Mn3Ge2 in R-3m; r2SCAN meta-GGA; site magnetic moment (max.): 3.21 Bohr magnetons; μ_0M: 0.00 T; absolute value of the spin polarization at E_F: 0.00 %; ferromagnetic stabilization energy relative to the lowest competing magnetic order: -96 meV per magnetic atom
GdAg14Cd6InSn6Te14Se14 in P1; r2SCAN+rVV10 (remark: the magnetic order is undecided); site magnetic moment (max.): 7.00 Bohr magnetons; μ_0M: 0.05 T; ferromagnetic stabilization energy relative to the lowest competing magnetic order: 0.0 meV per magnetic atom
nickel selenate in Cmcm; r2SCAN+U; site magnetic moment (max.): 1.72 Bohr magnetons; μ_0M: 0.00 T; ferromagnetic stabilization energy relative to the lowest competing magnetic order: -12 meV per magnetic atom
zirconium monotelluride in R-3m; r2SCAN meta-GGA (remark: the magnetic order is undecided); site magnetic moment (max.): 0.17 Bohr magnetons; μ_0M: 0.04 T; absolute value of the spin polarization at E_F: 60 %
LaZrAs in P4/nmm; r2SCAN meta-GGA (remark: the magnetic order is undecided); site magnetic moment (max.): 0.23 Bohr magnetons; μ_0M: 0.00 T; absolute value of the spin polarization at E_F: 0.00 %; ferromagnetic stabilization energy relative to the lowest competing magnetic order: -1 meV per magnetic atom
Cr3B2 in P4/mbm; r2SCAN meta-GGA; site magnetic moment (max.): 1.11 Bohr magnetons; μ_0M: 0.09 T; absolute value of the spin polarization at E_F: 5 %; ferromagnetic stabilization energy relative to the lowest competing magnetic order: -11 meV per magnetic atom
In6IrO12 in R-3; r2SCAN meta-GGA; site magnetic moment (max.): 1.14 Bohr magnetons; μ_0M: 0.00 T; ferromagnetic stabilization energy relative to the lowest competing magnetic order: -5 meV per magnetic atom
SrSm3Si4 in Cmcm; r2SCAN meta-GGA (remark: 4f moments left out); site magnetic moment (max.): 0.10 Bohr magnetons; μ_0M: 0.00 T; absolute value of the spin polarization at E_F: 0.00 %
manganese(II) oxide in I-4m2; r2SCAN+U; site magnetic moment (max.): 3.99 Bohr magnetons; μ_0M: 0.00 T; ferromagnetic stabilization energy relative to the lowest competing magnetic order: -178 meV per magnetic atom [measured: MnO (Fm-3m): ordered moment = 5 μB (for Mn, neutron diffraction)]
LiCo3Al4 in Im-3m; r2SCAN meta-GGA (remark: the magnetic order is undecided); site magnetic moment (max.): 0.77 Bohr magnetons; μ_0M: 0.00 T; absolute value of the spin polarization at E_F: 0.00 %; ferromagnetic stabilization energy relative to the lowest competing magnetic order: -2 meV per magnetic atom
U3Ni3Sb4 in I-43d; DFT (PBEsol); site magnetic moment (max.): 1.82 Bohr magnetons; μ_0M: 0.35 T; absolute value of the spin polarization at E_F: 100 %; ferromagnetic stabilization energy relative to the lowest competing magnetic order: 34 meV per magnetic atom
O1-CoO2 in P-3m1; r2SCAN meta-GGA (remark: the magnetic order is undecided); site magnetic moment (max.): 0.86 Bohr magnetons; μ_0M: 0.00 T
Al3VO6 in P21/m; r2SCAN+U; site magnetic moment (max.): 1.48 Bohr magnetons; μ_0M: 0.00 T; ferromagnetic stabilization energy relative to the lowest competing magnetic order: -15 meV per magnetic atom
CaCo2Ge2 in I4/mmm; r2SCAN meta-GGA (remark: the magnetic order is undecided); site magnetic moment (max.): 0.55 Bohr magnetons; μ_0M: 0.00 T; absolute value of the spin polarization at E_F: 0.00 %; ferromagnetic stabilization energy relative to the lowest competing magnetic order: -1 meV per magnetic atom
Na6VO4(O2)2 in P21/m; r2SCAN meta-GGA (remark: the magnetic order is undecided); site magnetic moment (max.): 0.18 Bohr magnetons; μ_0M: 0.06 T; ferromagnetic stabilization energy relative to the lowest competing magnetic order: 0.0 meV per magnetic atom
Ba2(O2)3 in C2/m; r2SCAN meta-GGA (remark: the magnetic order is undecided); site magnetic moment (max.): 0.35 Bohr magnetons; μ_0M: 0.18 T; absolute value of the spin polarization at E_F: 100 %; ferromagnetic stabilization energy relative to the lowest competing magnetic order: 1 meV per magnetic atom
Mo4MnSiB2 in I4/mcm; r2SCAN meta-GGA; site magnetic moment (max.): 2.62 Bohr magnetons; μ_0M: 0.00 T; absolute value of the spin polarization at E_F: 0.00 %; ferromagnetic stabilization energy relative to the lowest competing magnetic order: -27 meV per magnetic atom
La11TcTe11S6I in Cm; r2SCANh (remark: the magnetic order is undecided); site magnetic moment (max.): 0.79 Bohr magnetons; μ_0M: 0.01 T
ZrPt in P4/nmm; r2SCAN meta-GGA (remark: the magnetic order is undecided); site magnetic moment (max.): 0.20 Bohr magnetons; μ_0M: 0.15 T; absolute value of the spin polarization at E_F: 15 %; ferromagnetic stabilization energy relative to the lowest competing magnetic order: 1 meV per magnetic atom
Hf2N3H2 in P63/mmc; r2SCAN+D4 (remark: the magnetic order is undecided); site magnetic moment (max.): 0.09 Bohr magnetons; μ_0M: 0.09 T; absolute value of the spin polarization at E_F: 1 %
NbCr2C2 in Cmcm; r2SCAN meta-GGA; site magnetic moment (max.): 2.22 Bohr magnetons; μ_0M: 0.00 T; absolute value of the spin polarization at E_F: 0.00 %; ferromagnetic stabilization energy relative to the lowest competing magnetic order: -161 meV per magnetic atom
Cu14MgO16 in P-1; r2SCAN+U+rVV10; site magnetic moment (max.): 0.65 Bohr magnetons; μ_0M: 0.00 T; ferromagnetic stabilization energy relative to the lowest competing magnetic order: -40 meV per magnetic atom
NiPt3 in P-1; r2SCAN meta-GGA; site magnetic moment (max.): 1.21 Bohr magnetons; μ_0M: 0.00 T; absolute value of the spin polarization at E_F: 0.00 %; ferromagnetic stabilization energy relative to the lowest competing magnetic order: -26 meV per magnetic atom
Sn3XeO40H88Cl24 in P-1; r2SCAN+rVV10 (remark: the magnetic order is undecided); site magnetic moment (max.): 0.35 Bohr magnetons; μ_0M: 0.01 T